First-principles data

| Compound | Symmetry | Functional | Energy relative to wurtzite [meV atom⁻¹] |
|---|---|---|---|
| rock-salt GaN | Fm-3m | PET-OMat-S (machine-learned potential) | 474.1 |